DFT results

Calculations on ScAuSi (P-6m2, No. 187) with r2SCAN yield a highest phonon frequency of 379 cm-1, a mean phonon frequency of 194 cm-1, a Debye temperature of the mean phonon frequency of 372 K, a widest phonon gap of 45 cm-1, a zero point energy of 36.0 meV/atom and an isochoric specific heat at 298 K of 0.254 J/(g K).